Computed values

| compound | case | functional | remark | result |
|---|---|---|---|---|
| HCl-modified H:Si(100)-(2×1) (1.7 added HCl/nm², originally one H per dimer atom) | recoil ejection of H from the surface, momentum imparted along the outward normal to H lying 0.56 Å below the uppermost atom and held to the surface by 1 H-Si bond, 1.18 nm² surface cell at 0 K | PBEsol on r2SCAN geometries | the same calculation in r2SCAN missed its lab check on differences between elements' cohesive energies | frozen-atom removal energy (to take neutral H far away with every atom frozen) 3.50 eV |
| a-HfO2 (6.7 OH/nm²) | recoil ejection of Hf(OH) from the surface, Hf(OH) with 5 Hf-O bonds to the surface given a translational kick straight out along the normal, its Hf starting 3.64 Å under the highest atom, in a 1.19 nm² cell at 0 K | PBEsol on r2SCAN geometries | not checked against measurements; a learned potential made the glass | frozen-atom removal energy (to take neutral Hf(OH) far away with every atom frozen) 19.57 eV |